La3MgRh in C2/m by r2SCAN => electronic DOS at the Fermi energy 0.86 per eV per atom
TaNb5Mo6 in Immm by r2SCAN => volume-specific absorption cross-section σ_abs/V of a small sphere in H₂O (400–700 nm) 12 μm²/μm³, volume-specific absorption cross-section σ_abs/V of a small sphere in H₂O (700–1350 nm) 3.8 μm²/μm³
Ca5Te4Se in Immm by r²SCAN+rVV10 shifted to the HSE06 gap => calculated energy difference ΔE (absorption onset minus band gap) 1.06 eV, E_onset (direct absorption, α = 10/μm) 3.51 eV, coefficient of direct absorption for 589 nm light 0.00 per μm, ideal solar cell efficiency for a 0.5 μm thick absorber with direct absorption only 1.7 %
RbBa(BF4)F2 in P1 by r²SCAN shifted to the HSE06 gap => E_onset (direct absorption, α = 1/μm) 8.69 eV, calculated energy difference ΔE (absorption onset minus band gap) 0.18 eV, E_onset (direct absorption, α = 10/μm) 9.86 eV, coefficient of direct absorption for 589 nm light 0.00 per μm, ideal solar cell efficiency for a 0.5 μm thick absorber with direct absorption only 0.0 %